With rev-vdW-DF2//r²SCAN+rVV10, we obtain for SiMe3(NMe2) adsorbed on α-cristobalite SiO2(101) with 4.9 Cl per nm² (molecular adsorbate, areal density 0.61 nm⁻²) (remark: not checked against measurements) an adsorption energy (negative if bound) of -0.38 eV.
With RPBE//rev-vdW-DF2, we obtain for CH3OH adsorbed on Rh(111) precovered with 9.9 F per nm² (1.01 nm² cell) (remark: the same calculation in rev-vdW-DF2 missed its lab check on clean surfaces) an adsorption energy (negative if bound) of -0.77 eV and a change in adsorption energy from the clean surface (positive if weaker) of -0.74 eV.
With RPBE//rev-vdW-DF2, we obtain for NO adsorbed on Ir(111) precovered with 1.9 (Cp) per nm² (1.61 nm² cell) (remark: the same calculation in rev-vdW-DF2 missed its lab check on clean surfaces; the layer has a lower arrangement that the search missed) an adsorption energy (negative if bound) of -1.51 eV.
Calculations on (CH$_{3}$)$_{3}$CNH$_{2}$ on CH$_{3}$-precovered Ru(0001) (5.9 CH$_{3}$/nm²) (surface cell area 1.02 nm²) with RPBE//rev-vdW-DF2 (remark: the same calculation in rev-vdW-DF2 missed its lab check on clean surfaces) yield an adsorption energy (negative if bound) of 0.67 eV and a change in adsorption energy from the clean surface (positive if weaker) of 0.98 eV.
Calculations on Ru(CO)4 adsorbed on Ru/Si-terminated CsCl-type RuSi(110) precovered with 16.5 Ru per nm² (surface cell area 0.97 nm²) with rev-vdW-DF2 (remark: this method missed its lab check on clean surfaces; the program warned about an electronic state; an adsorbed state may be short-lived; it may split as it lands) yield an adsorption energy (negative if bound) of -5.41 eV.
With RPBE-D3//r²SCAN+rVV10, we obtain for WF$_{6}$ on unpassivated GaP(110) (molecular adsorbate, areal density 0.80 nm⁻²) (remark: the same calculation in r2SCAN+rVV10 missed its lab check) an adsorption energy (negative if bound) of -0.32 eV.
With rev-vdW-DF2, we obtain for Si3H8 adsorbed on Si-terminated C54-TiSi2(111) precovered with 15.4 F per nm² (1.36 nm² cell) (remark: this method missed its lab check on clean surfaces; the surface itself rearranges; the layer rearranges into a lower form than its reference; an adsorbed state may be short-lived; it may split as it lands; the layer has a lower arrangement that the search missed; may include a further rebuilding of the surface) an adsorption energy (negative if bound) of -0.32 eV.
Calculations on atomic I on Si-terminated tetragonal WSi$_{2}$(112) with 4.8 CH$_{3}$ per nm² preadsorbed (surface cell area 1.24 nm²) with rev-vdW-DF2 (remark: this method missed its lab check on clean surfaces; the surface itself rearranges) yield an adsorption energy (negative if bound) of -1.73 eV and a change in adsorption energy from the clean surface (positive if weaker) of 1.02 eV.
Calculations on AlH(CH$_{3}$)$_{2}$/Al$_{3}$Ti(110) (Al termination, N(CH$_{3}$)$_{2}$ precoverage 3.6 nm⁻²) (surface cell area 1.4 nm²) with r²SCAN+rVV10//rev-vdW-DF2 (remark: the same calculation in rev-vdW-DF2 missed its lab check on clean surfaces; the layer rearranges into a higher form than its reference, and a lower one may exist; an adsorbed state may be short-lived; it may split as it lands) yield an adsorption energy (negative if bound) of -1.28 eV.
Calculations on SiMe3Cl adsorbed on fluorinated monoclinic ZrO2(001), with 7.5 bridging F per nm² (molecular adsorbate, areal density 0.93 nm⁻²) with rev-vdW-DF2//r²SCAN+rVV10 (remark: not checked against measurements; at best metastable, as a reacted form is lower in r2SCAN+rVV10) yield an adsorption energy (negative if bound) of -0.66 eV.
Calculations on WCl$_{5}$ adsorbed at the bare (001) face of monoclinic HfO$_{2}$ (molecular adsorbate, areal density 0.95 nm⁻²) with ωB97M-V//r²SCAN+rVV10 (remark: not checked against measurements; the surface is metastable, as it has a lower form; at best metastable, as a reacted form is lower in r2SCAN+rVV10) yield an adsorption energy (negative if bound) of -4.12 eV.
With rev-vdW-DF2//r²SCAN+rVV10, we obtain for SiMe3Cl adsorbed on hydroxylated α-Al2O3(0001), with 5.1 terminal OH and 5.1 bridging OH per nm² (molecular adsorbate, areal density 0.73 nm⁻²) (remark: not checked against measurements; at best metastable, as a reacted form is lower in r2SCAN+rVV10) an adsorption energy (negative if bound) of -0.38 eV.
With r²SCAN+rVV10, we obtain for W(CO)$_{6}$ adsorbed on the bare (100) facet of Cu (molecular adsorbate, areal density 0.99 nm⁻²) (remark: this method missed its lab check; at best metastable, as a reacted form is lower in r2SCAN+rVV10) an adsorption energy (negative if bound) of -0.50 eV.
With optB88-vdW//rev-vdW-DF2, we obtain for SiHCl$_{3}$(ads) on TaSi$_{2}$(10-12) with Si termination and a precoverage of 7.9 Si/nm² (surface cell area 1.53 nm²) (remark: the same calculation in rev-vdW-DF2 missed its lab check on clean surfaces) an adsorption energy (negative if bound) of -0.60 eV.
Calculations on Ti(CH$_{3}$)Cl$_{3}$ on aluminum-terminated γ-TiAl(110) with a pre-existing hydrogen coverage of 8.8 atoms per nm² (surface cell area 1.37 nm²) with r²SCAN+rVV10//rev-vdW-DF2 (remark: the same calculation in rev-vdW-DF2 missed its lab check on clean surfaces; the energy of spin polarization is rev-vdW-DF2's; the slab's lower magnetic state isn't used) yield an adsorption energy (negative if bound) of -2.54 eV and a change in adsorption energy from the clean surface (positive if weaker) of -0.03 eV.
Calculations on Si$_{2}$H$_{6}$ adsorbed on Si-terminated Mo$_{3}$Si(110) precovered with 8.9 Cl per nm² (surface cell area 1.35 nm²) with r²SCAN+rVV10//rev-vdW-DF2 (remark: the same calculation in rev-vdW-DF2 missed its lab check on clean surfaces; an adsorbed state may be short-lived) yield an adsorption energy (negative if bound) of -0.35 eV.
Calculations on HCOOH adsorbed on bare In0.5Ga0.5As(110) (coverage 0.69 per nm², intact) with HSE06-D3//r²SCAN+rVV10 (remark: the same calculation in r2SCAN+rVV10 missed its lab check; the alloy is an ordered stand-in) yield an adsorption energy (negative if bound) of -0.88 eV.
Calculations on AlCl3 on EtCp-precovered (3.0 nm⁻²) Al/Ni-terminated NiAl(110) (A = 1.64 nm²) with rev-vdW-DF2 (remark: this method missed its lab check on clean surfaces) yield an adsorption energy (negative if bound) of -1.43 eV.
Calculations on AlBr$_{2}$I adsorbed on Al-terminated D023-ZrAl$_{3}$(110) with r²SCAN+rVV10//rev-vdW-DF2 (remark: the same calculation in rev-vdW-DF2 missed its lab check) yield an adsorption energy (negative if bound) of -2.57 eV and a formation energy (against Al(s), HBr(g), HI(g) and H2(g)) of -5.60 eV.
With rev-vdW-DF2, we obtain for I* on Co/Si-terminated CoSi(100) bearing 20.5 Co* per nm² (surface cell area 1.17 nm²) (remark: this method missed its lab check on clean surfaces) an adsorption energy (negative if bound) of -3.32 eV and a change in adsorption energy from the clean surface (positive if weaker) of -0.61 eV.
With rev-vdW-DF2, we obtain for Al(CH3CH(CH2)CH3)2(EtCp) adsorbed on Al-terminated Ni2Al3(10-11) (remark: this method missed its lab check; an adsorbate's ring lies on the surface, and has nearly left its metal) an adsorption energy (negative if bound) of -2.16 eV and a formation energy (against Al(s), CH4(g) and H2(g)) of 9.89 eV.
Calculations on Ti(OiPr)4 adsorbed on bare Ti(0001) (molecular adsorbate, areal density 0.64 nm⁻²) with rev-vdW-DF2 (remark: the same calculation in r2SCAN+rVV10 missed its lab check; partly dissociated, with a bond stretched by over 18%; at best metastable, as a reacted form is lower in r2SCAN+rVV10) yield an adsorption energy (negative if bound) of -5.06 eV.
Calculations on adsorbed I atom on PtSi(011) (setting b < a < c) with Si termination and a precoverage of 4.4 PF$_{3}$ per nm² (surface cell area 1.58 nm²) with r²SCAN+rVV10//rev-vdW-DF2 (remark: the same calculation in rev-vdW-DF2 missed its lab check on clean surfaces; the layer rearranges into a lower form than its reference; an adsorbed state may be short-lived; the search may have missed a lower arrangement of the layer) yield an adsorption energy (negative if bound) of -2.15 eV and a change in adsorption energy from the clean surface (positive if weaker) of 0.73 eV.
With r²SCAN+rVV10//rev-vdW-DF2, we obtain for Ru(CO)5 adsorbed on Al-terminated RuAl(100) precovered with 14.9 Al per nm² (1.61 nm² cell) (remark: the same calculation in rev-vdW-DF2 missed its lab check on clean surfaces; an adsorbed state may be short-lived; the layer is metastable) an adsorption energy (negative if bound) of -2.79 eV and a change in adsorption energy from the clean surface (positive if weaker) of -0.49 eV.
Calculations on aniline adsorbed on bare Ge(111), with adatoms and rest atoms (2×2) (coverage 0.60 per nm², intact) with rev-vdW-DF2//r²SCAN+rVV10 (remark: the same calculation in r2SCAN+rVV10 missed its lab check; a bond of the surface opens) yield an adsorption energy (negative if bound) of -0.67 eV.
With optB88-vdW//rev-vdW-DF2, we obtain for Pt(111)-adsorbed Si(CH$_{3}$)$_{3}$(OC(CH$_{3}$)(CHC(CH$_{3}$)(O))) (remark: the same calculation in rev-vdW-DF2 missed its lab check) an adsorption energy (negative if bound) of -1.91 eV and a formation energy (against CH4(g), H2O(g), SiH4(g) and H2(g)) of 3.61 eV.
With optB88-vdW//rev-vdW-DF2, we obtain for MoO$_{2}$F$_{2}$ on F-precovered Mo(110) (10.7 F/nm²) (surface cell area 1.12 nm²) (remark: the same calculation in rev-vdW-DF2 missed its lab check on clean surfaces; the layer rearranges into a higher form than its reference, and a lower one may exist; the layer has a lower arrangement that the search missed) an adsorption energy (negative if bound) of -3.07 eV.
Calculations on ClF$_{3}$ on fluorinated r-SnO$_{2}$(110) with terminal and bridging F densities of 4.7 and 4.7 nm⁻² (molecular adsorbate, areal density 0.78 nm⁻²) with ωB97M-V//r²SCAN+rVV10 (remark: not checked against measurements; depends on the slab's thickness) yield an adsorption energy (negative if bound) of -0.46 eV.
Calculations on MoF$_{6}$ adsorbate on θ-TaN(0001) with 100% NH occupancy of the next N layer sites (molecular adsorbate, areal density 1.12 nm⁻²) with vdW-DF2 (remark: not checked against measurements; an idealized termination; a bond of the surface opens) yield an adsorption energy (negative if bound) of -2.40 eV.
Calculations on N$_{2}$H$_{4}$ on unpassivated GaAs(110) (molecular adsorbate, areal density 0.74 nm⁻²) with ωB97M-V//r²SCAN+rVV10 (remark: the same calculation in r2SCAN+rVV10 missed its lab check) yield an adsorption energy (negative if bound) of -1.43 eV.
Calculations on MoCl$_{4}$ on (110)-oriented tetragonal MoSi$_{2}$ with a mixed Mo/Si terminating layer with r²SCAN+rVV10//rev-vdW-DF2 (remark: the same calculation in rev-vdW-DF2 missed its lab check) yield an adsorption energy (negative if bound) of -5.08 eV and a formation energy (against Mo(s), HCl(g) and H2(g)) of -5.91 eV.
Calculations on InMe3 adsorbed on amorphous Ta2O5 with 4.7 OH per nm² (molecular adsorbate, areal density 0.79 nm⁻²) with r²SCAN+rVV10 (remark: not checked against measurements; partly dissociated, with a bond stretched by over 18%; distant slab atoms move, so it may depend on the cell's size; one small patch, and a learned potential made the glass; the surface is metastable, as it has a lower form) yield an adsorption energy (negative if bound) of -1.32 eV.